* tetragonal Sn2IrRhBa (I-4m2), (100)-oriented surface, thickness t = 4.4 Å: r2SCAN+SOC work function 3.78 eV
* TaRh2 (I41/amd), (101) surface, 7.6 Å film: PBEsol work function 4.42 eV